DFT results

At the r2SCAN on HSE06 geometries level, a copper interstitial defect neighboring tin at the hafnium position (Cuᵢ–Sn_Hf) in monoclinic hafnium oxide (charge +2, spin 1/2, about C1 symmetry) shows a net spin magnetization summed over all Cu sites of 0.58 electrons, a net spin magnetization summed over all Hf sites of -0.01 electrons, a net spin magnetization summed over all O sites of 0.43 electrons and a net spin magnetization summed over all Sn sites of 0.00 electrons.
According to r2SCAN meta-GGA, a pair of substitutional titanium (replacing cobalt) and interstitial oxygen atoms in Co (cobalt) (space group Fm3̄m, #225) (108-site supercell, 3.08 Å apart, sharing 3 host neighbours, O beside 6 Co, antiparallel moments) (remark: not checked against measurements; r2SCAN overstates cobalt's moment) has a binding energy (positive for attraction) of -0.018 eV.
At the rev-vdW-DF2 level, an antiparallel bilayer of GaSe-type AlSe on SnS2 sliding from AbC AccA to AbC BaaB stacking (sites lettered from the bottom, anions in capitals, strained to a common lattice) (remark: not checked against measurements) shows a lattice const. of 3.716 Å, a change in the vacuum-to-vacuum electric potential difference, top minus bottom of -75.8 mV and a 2D ferroelectric polarization (half the magnitude of the out-of-plane dipole change per area on switching) of 0.336 pC/m.
At the harmonic transition-state theory on optB88-vdW//rev-vdW-DF2 level, the reaction MoH2Cp2* → MoHCp2* + H* on Mo/N-terminated β-Mo2N(001) (remark: the same calculation in rev-vdW-DF2 missed its lab check on barriers; an adsorbate's ring lies on the surface, and has nearly left its metal; it probably has a faster way to split) shows a 200 °C forward rate constant, log10(k/s⁻¹) of 8.9, a 300 °C forward rate constant, log10(k/s⁻¹) of 9.7, a 400 °C forward rate constant, log10(k/s⁻¹) of 10.3 and a common logarithm of the rate constant of the back reaction in s⁻¹ per site, at 300 °C and unit coverages of 10.9.
At the r2SCAN+rVV10//rev-vdW-DF2 level, the reaction 2 Pt(s) + SiH(CH3)3(g) → Pt2Si(s) + 1/2 C(s) + 5/2 CH4(g) (remark: not checked against measurements) shows a ΔE_rxn (electronic) of -2.58 eV, a ΔG at 200 °C with each gas at 1 bar of -3.30 eV, a ΔG at 300 °C with each gas at 1 bar of -3.45 eV and a ΔG at 400 °C with each gas at 1 bar of -3.59 eV.
According to HISS, a •N≡Ga3 dangling bond with an added H, near the interface of HfO₂ on GaN(0001) (1.3 Å into the GaN from interface 2, the N face, (000-1), of GaN against HfO2) (remark: one site in one model; a lower structure may be missing; not checked against measurements) has a ΔE(passivation) with H₂ molecules as the source or sink of atoms, for εF at midgap in GaN (negative values exothermic) of -2.36 eV.
At the RPBE//r2SCAN+rVV10 level, the reaction Si2Cl6(g) → SiCl3* + SiCl3* (dissociative adsorption) at neighbouring atoms of two dimers in one row (bare Si and bare Si) on H-terminated Si(001)-(2×1) except at the reaction site (2.36 nm² cell) (remark: not checked against measurements) shows an E(product) − E(separated reactants) of -1.45 eV.
At the r2SCAN+rVV10//rev-vdW-DF2 level, SiH₃SiH₂ adsorbed on Rh(211) precovered with 1.7 hfac per nm² (1.78 nm² cell, hfac: hexafluoroacetylacetonate) (remark: the same calculation in rev-vdW-DF2 missed its lab check on clean surfaces; the layer rearranges into a higher form than its reference, and a lower one may exist; an adsorbate has partly split; an adsorbed state may be short-lived; the layer has a lower arrangement that the search missed; the search may have missed a lower arrangement of the layer; the slab's lower magnetic state isn't used) shows a formation energy (reference species: SiH₄(g), H₂(g)) of -3.20 eV.